With DFT (PBEsol), we obtain for rhombohedral MgHg₃SeTe₃ in R3m a softest optical mode frequency at q = 0 (negative if unstable) of 18.04 cm⁻¹.
Calculations on C3H6S in P21/c (at 1.5 GPa) with r2SCAN+D3(BJ) yield a softest optical mode frequency at q = 0 (negative if unstable) of 50.76 cm⁻¹.
With DFT (PBEsol), we obtain for orthorhombic GaVO₄ in Pnc2 a softest optical mode frequency at q = 0 (negative if unstable) of 137.1 cm⁻¹.
With vdW-DF-cx, we obtain for orthorhombic Cl in Cmce (under 1.5 GPa pressure) a softest optical mode frequency at q = 0 (negative if unstable) of 18.76 cm⁻¹.
With DFT (PBEsol), we obtain for cubic Ag₁₅P₄S₁₆Cl₃ in I4̄3d (+1.5% (110) biaxial strain) a softest optical mode frequency at q = 0 (negative if unstable) of 19.41 cm⁻¹.
With MACE-MPA-0 (machine-learned potential), we obtain for cubic Sc₃BiO in Pm3̄m a softest optical mode frequency at q = 0 (negative if unstable) of 93.33 cm⁻¹.
Calculations on orthorhombic Mg₅Ag₆In in Immm with DFT (PBEsol) yield a softest optical mode frequency at q = 0 (negative if unstable) of 37.74 cm⁻¹.
With SevenNet-0+D3(BJ) (machine-learned potential), we obtain for tetragonal HfGeN₂O in I4mm a softest optical mode frequency at q = 0 (negative if unstable) of 154.0 cm⁻¹.
Calculations on Fe5PtPdNi in Amm2 with MACE-MPA-0 (machine-learned potential) yield a softest optical mode frequency at q = 0 (negative if unstable) of 82.00 cm⁻¹.
With r2SCAN meta-GGA, we obtain for monoclinic Sn₃Si₂GeN₈ in Cm (under 2.5 GPa pressure) a softest optical mode frequency at q = 0 (negative if unstable) of 105.8 cm⁻¹, an average high-frequency dielectric constant of 6.265 and a polarization-averaged long-wavelength refractive index of 2.503.
With PET-OMAD-S (machine-learned potential), we obtain for rhombohedral Hg₂Zn₂SSe₃ in R3m a softest optical mode frequency at q = 0 (negative if unstable) of 18.39 cm⁻¹.
Calculations on tetragonal SrMnAlIn₂ in P4/mmm with DFT (PBEsol) (remark: not the ground state; doubtful) yield a softest optical mode frequency at q = 0 (negative if unstable) of 58.89 cm⁻¹.
With DFT (PBEsol), we obtain for hexagonal Sr₂Ni₄Mg₃Zn₃ in P6/mmm a softest optical mode frequency at q = 0 (negative if unstable) of -38.66 cm⁻¹.
With rigid-ion Morse (force field), we obtain for orthorhombic CaZnO₂ in Pmmn a softest optical mode frequency at q = 0 (negative if unstable) of -142.9 cm⁻¹.
Calculations on monoclinic C₂₈H₁₆S₂ in P2₁/c with HSE06+D3(BJ) yield a softest optical mode frequency at q = 0 (negative if unstable) of 11.36 cm⁻¹.
With SevenNet-l3i5 (machine-learned potential), we obtain for monoclinic Sr₄Bi₃SbO₁₄ in C2/m a softest optical mode frequency at q = 0 (negative if unstable) of 47.28 cm⁻¹.